According to LAK on r2SCAN geometries, an H atom (of a hydroxyl; nearest O at 0.982 and 1.89 Å; its O has In at 2.13 Å (which has 5 O), In at 2.16 Å (6 O)) at interstitial H (charge -1; as a hydroxyl; nearest metals Zn at 2.3 Å, In at 2.5 Å, In at 2.6 Å, In at 3.0 Å and Ga at 3.5 Å) in amorphous InGaZnO4 of low density (5.53 g/cm³) (remark: such values missed their lab check, which had only other elements; a learned potential made the glass; metals trap two of the electrons, and in HSE06 such forms are almost never as stable as charge +1; includes a lasting rearrangement of the glass) has a C_Q (e²qQ/h) of ²H of 0.240 MHz and an asymmetry parameter of the nuclear quadrupole interaction of 0.03.